First-principles data

When the reaction Ge2H6(g) + Cl* → GeH3* + GeH3Cl(g) (exchange with a surface group; the two bonds swap partners) at a surface Si atom on Si(001)-(2×1)-Cl surface (2.36 nm² surface cell) is calculated with ωB97M-V//r2SCAN+rVV10 (remark: not checked against measurements), the activation barrier (from the adsorbed state) is 2.40 eV and the transition-state energy (relative to the separated reactants) is 2.13 eV.
We ran RPBE//r2SCAN+rVV10 on the reaction O-AlCl2* + H2O + H2O → O-AlCl(OH)* + HCl + H2O (co-reactant's ligand exchange; following O-H* + AlCl3 → O-AlCl2* + HCl; the grafted Al is bonded to one O and one OH of the surface) on α-cristobalite SiO<sub>2</sub>(101) with single silanols (one OH per surface Si) at 4.9 per nm² (1.63 nm² surface cell) (remark: r2SCAN+rVV10 missed its lab check on barriers; a lower path may exist; the saddle covers only part of the step) and found that its activation barrier (from the adsorbed state) is 1.72 eV, its transition-state energy (relative to the separated reactants) is 0.55 eV, its reverse barrier (from the adsorbed products) is 0.69 eV and its overall barrier (largest rise from any state to a later one, desorption included) is 1.72 eV.